First-principles data

gold indium gallium sulfide (Au2InGaS4) (I-4, #82), in the Ag2InGaS4 lattice by PBEsol -> lowest zone-center optical phonon frequency (negative if imaginary) -27.68 1/cm
MgCd3SeTe3 (R3m), +1.2% shear strain between [11-20] and [0001] by PET-OMat-S (machine-learned potential) -> lowest zone-center optical phonon frequency (negative if imaginary) 23.95 1/cm
vanadium ruthenium cobalt silicide (VRuCoSi3) (R3m, #160), biaxially strained by -1% in the (0001) plane by r2SCAN -> lattice strain perpendicular to the (0001) planes 0.816 %
magnesium zinc telluride (MgZnTe2) (P-4m2, #115), -2.25% biaxial strain parallel to (001), zero out-of-plane strain by r2SCAN -> strain energy 9.553 meV/atom, average of the two in-plane principal stresses (tension taken as positive) -2.299 GPa
lanthanum hafnium germanide (LaHfGe) (P4/nmm, #129) by PET-OMat-S (machine-learned potential) -> elastic tensor component C44 13.68 GPa, Voigt-Reuss-Hill Poisson ratio ν_VRH 0.342, polycrystalline longitudinal elastic wave velocity vl 3.135 km/s, shear sound speed (polycrystalline) 1.535 km/s, Debye temperature from elastic constants 174.5 K
zinc silver germanide (Zn4Ag4Ge) (I4/mmm, #139) by PBEsol -> density of states within about 0.2 eV of the Fermi energy 0.270 states/eV per atom, Hill-averaged shear modulus GH 21.43 GPa, Young's modulus E in the Hill approximation 60.12 GPa, elastic tensor component C11 143.0 GPa, elastic tensor component C12 77.10 GPa, elastic tensor component C13 93.05 GPa
Hf3ZrTi2Au3Cu3 (Cmm2), +2.4% uniaxial strain along [001], other dimensions held by HISS -> calculated bandgap energy 0.00 eV
SrMgCdAs2O8 (R3, #146) by WC (remark: doubtful: it includes the strain energy of another functional's geometry) -> mixing energy relative to SrMg2As2O8 and SrCd2As2O8 in the R-3 structure 17.89 meV/atom
Li4HgN2 (R-3m) by PBEsol -> lowest zone-center optical phonon frequency (negative if imaginary) 156.5 1/cm, average ε∞ 6.405, polarization-averaged long-wavelength refractive index 2.531
sodium silver hafnium sulfide (NaAg3HfS4) (P-43m, #215), [001], [110] shear strain component = +1.12% by r2SCAN -> strain energy 0.088 meV/atom, tangential stress 0.099 GPa
AuGaSTe (I212121, #24), in the AgGaSTe lattice by PBEsol (remark: without LO-TO splitting) -> top zone-centre optical mode 297 1/cm
Mg4SSe2Te (P-4m2, #115) by r2SCAN -> cell length a 4.269 Å, lattice parameter c 11.85 Å, density ρ 3.188 g/cm3, average nearest-neighbour interatomic distance 2.569 Å, shortest bond length from Se to its first coordination sphere 2.579 Å, longest Se bond length in the first coordination shell 2.588 Å
CdPtNiPb (F-43m) by HSE06 -> bulk modulus B 116 GPa
TiZrSe3Te (P3m1, #156) by vdW-DF3-opt2 -> calculated bandgap energy 0.00 eV
Mn2RhB2 (Cmmm), +1.5% shear strain between [010] and [001] by r2SCAN -> lowest zone-center optical phonon frequency (negative if imaginary) 195.5 1/cm
InGa6P7 (R3m) by PBEsol (remark: doubtful) -> low-frequency dielectric constant 13.0
GaAl2B2P5 (R3m, #160), in the GaAl2B2As5 lattice by mTASK -> calculated bandgap energy 1.54 eV
Al4Se3S3 (P1) by PET-OMAD-S+D3(BJ) (machine-learned potential) -> Hill-averaged shear modulus GH 26.09 GPa, Young's modulus E in the Hill approximation 64.47 GPa, highest Gamma-point phonon wavenumber of the calculated cell 444.1 1/cm, mixing energy relative to Al2Se3 and Al2S3 in the Cc structure 5.243 meV/atom, Voigt-Reuss-Hill Poisson ratio ν_VRH 0.235, polycrystalline longitudinal elastic wave velocity vl 4.726 km/s
AsSBr (P21/m) by r²SCAN+D3(BJ) -> hole eff. mass (directional harmonic avg.) 1.140 m0
CoPd7 (Fm-3m) by HSE06 (remark: doubtful) -> magnetic moment per atom 0.61 μB per atom
BSeCl (Amm2, #38), +1% strain applied along the [010] axis by HSE06+BSE -> exciton binding energy (lowest direct state) 1.031 eV, EX (lowest bright state) 1.911 eV
Y2Pt3Cu (R-3m), on the lattice of Y2Ru3Cu by r2SCAN -> density of states within about 0.2 eV of the Fermi energy 0.551 states/eV per atom, intraband plasma frequency ωp (isotropic average) 4.078 eV, Drude ħω_p (ab-plane component) 3.542 eV, bare c-axis plasma frequency ωp,c 4.981 eV, orientationally averaged ρλ figure of merit 13.15 10⁻¹⁶ Ω m², basal-plane ρλ 17.14 10⁻¹⁶ Ω m²
CdSnGeZnO4 (Pm, #6) by MS-PBEl -> average volume per atom 15.1 Å³/atom
barium fluoride (Ba2F5) (Ibam, #72) by r2SCAN -> density of states within about 0.4 eV of the Fermi energy 0.989 states/eV per atom
PdPtH6 (R-3), +1.6% biaxial strain in the (10-10) plane, other dimensions held by r2SCAN (remark: without LO-TO splitting) -> top zone-centre optical mode 2080 1/cm
intermetallic TiRu3Al2 (Cmmm, #65) by r2SCAN -> e-ph coupling constant 0.346, electronic mean free path at T = 300 K 8.622 nm
intermetallic YTaAl4 (F-43m, #216), in the ScTaAl4 lattice by SCAN -> density of states within about 0.2 eV of the Fermi energy 0.272 states/eV per atom
Sr2Sn4TeS5 (C2) by r2SCAN -> calculated bandgap energy 1.11 eV
intermetallic CsIn5Bi2 (P3m1, #156) by r²SCAN+SOC (remark: doubtful: it includes the strain energy of another functional's geometry) -> heat of formation -0.04 eV atom⁻¹
intermetallic SrMgMnPt2 (I-4m2, #119) by r2SCAN (remark: not the ground state) -> heat of formation -0.78 eV atom⁻¹
intermetallic VFe2 (Immm, #71) by r2SCAN (remark: doubtful) -> density of states within about 0.2 eV of the Fermi energy 0.424 states/eV per atom, mean Fermi velocity ⟨vF⟩ 4.361 10⁵ m/s, degree of spin polarisation around EF 3.67 %, maximum spin magnetic moment on a single atom 2.635 μB
Pb3CdS2Se2 (R3m, #160), [11-20], [1-100] shear strain component = +3.6% by HSE06 -> lowest zone-center optical phonon frequency (negative if imaginary) 29.58 1/cm